DFT results

At the r2SCAN level, substitutional B at a Si dangling-bond site back-bonded to three N atoms near the SiO₂/Si₃N₄ interface (z = 2.0 Å into amorphous Si₃N₄, with z = 0 at interface 1) (remark: one site in one model; shallow levels aren't counted) shows a q for E_VBM ≤ E_F ≤ E_CBM in a-Si₃N₄ of 0.00 e.